Computed values

According to r²SCAN, SrSb2 (C2/m) has a compression modulus of 35 GPa.
According to r²SCAN, Ba2La3Si7 (Cmcm, no. 63) has an E_f of -0.61 eV per atom.
At the r2SCAN+U ΔSCF level, YAG (Y3Al5O12) shows a Ce³⁺ Stokes shift of 0.33 eV.
At the r²SCAN level, SrLaMnNbO6 (Pc, no. 7) shows an atomic volume of 13.2 Å³/atom.